DFT results

Calculations on F-covered NiAl(110) at a coverage of 8.7 F atoms/nm², starting from the clean surface (surface unit cell of 0.92 nm²) with r²SCAN+rVV10 (remark: a rebuilt layer, which a real surface needn't reach; from a provisional projection) yield an average ICOHP per intact Al–Ni backbond prior to modification, for raised surface Al coordinated to 2 added F of -1.42 eV and a mean ICOHP of unbroken Al–Ni backbonds after surface modification (lifted surface Al bound to 2 added F) of -2.43 eV.